Computed values

Crystal & Symmetry & Theory & Formation energy [eV per atom] \\
\hline
Cs2TlBiTe3 & P213 & r2SCAN+rVV10 & -0.8 \\
NiPdAl$_2$ & Fm-3m & DFT-r2SCAN & -0.7 \\
Si$_{34}$B$_2$C$_{35}$O & Pmm2 & DFT-r2SCAN & -0.3 \\
Li2MgF4 & P4122 & DFT-r2SCAN & -3.4 \\
Ta3C2Sb2 & R-3m & DFT-r2SCAN & -0.4 \\
Tl4Cu11Sn3O18 & C2/m & r2SCAN+U+rVV10 & -1.0 \\
RbCu2NbSe2S2 & Ama2 & r2SCAN+rVV10 & -0.9 \\
BiMg$_{16}$Zr$_7$O$_{32}$ & P2/m & DFT-r2SCAN & -3.1 \\
Be$_2$InAsTe$_2$ & Cmc2$_1$ & r2SCAN+rVV10 & -0.4 \\
LiAc$_2$I$_3$ & I4/mmm & DFT-r2SCAN & -1.2 \\
Sr$_3$GeO$_4$(O$_2$) & Pbcn & DFT-r2SCAN & -2.5 \\
Li$_2$GdSiO$_3$N & Cm & DFT-r2SCAN & -2.5 \\
Co$_2$ZrGe & Fm-3m & DFT-r2SCAN & -0.4 \\
HgZn3O4 & P21 & r2SCAN+rVV10 & -1.3 \\
YbMo6S8 & R-3 & DFT-r2SCAN & -1.0 \\
ZrOsB & P-62m & DFT-r2SCAN & -0.7 \\
Hf$_4$Mo$_4$C$_7$N & P6$_3$mc & DFT-r2SCAN & -0.7 \\
Hf$_3$N$_4$ & Imma & DFT-PBEsol & -1.7 \\
HfMn$_2$Pt$_3$Sb$_3$ & Imm2 & DFT-r2SCAN & -0.8 \\
Tl$_2$UO$_4$ & Cmce & r2SCAN+rVV10 & -2.3 \\
Ca$_2$Mg$_4$AsP$_3$ & P-3m1 & r2SCAN+rVV10 & -1.1 \\
LiGeSeS & P1 & r2SCAN+D4 & -0.8 \\
Sc$_3$Co$_2$Si$_3$ & Cmcm & DFT-r2SCAN & -0.8 \\
TaNiPt & Pmmn & DFT-r2SCAN & -0.5 \\
Th$_2$MgZnAs$_2$N$_2$ & P-4m2 & r2SCANh & -1.5 \\
NaTaS2 & P63/mmc & DFT-r2SCAN & -1.2 \\
Cu$_3$Ag & P4/nmm & DFT-r2SCAN & 0.1 \\
Li12Ni9Al26Si & P-3m1 & BEEF-vdW & -0.3 \\
ScTlB & R-3m & DFT-r2SCAN & -0.5 \\
AgBi2Te4 & C2/m & r2SCAN+rVV10 & -0.1 \\
ZnRu4GeSi3 & Cmcm & DFT-r2SCAN & -0.4 \\
Pt$_3$Pb$_3$Bi$_4$ & P4/m & DFT-r2SCAN & -0.2 \\